Computed values

| Crystal | Space group | Case | Theory | Result |
|---|---|---|---|---|
| TaC | P63mc | N substituting for C (site 1 of 2), 1 in 16 | DFT-r2SCAN | unit-cell parameter a 3.407 angstrom; unit-cell parameter c 11.06 angstrom; ⟨d_NN⟩ (dopant site, 4-fold coordination) 2.060 angstrom; atomic volume change ΔΩ/Ω_0 -0.389 % |
| rhombohedral MgIn₂N₂ | R3̄m | - | DFT-PBE | unit-cell parameter a 3.336 angstrom; unit-cell parameter c 23.29 angstrom; mass density 6.257 g/cm3; average distance from each atom to its closest neighbor 2.263 angstrom; shortest interatomic distance 2.247 angstrom |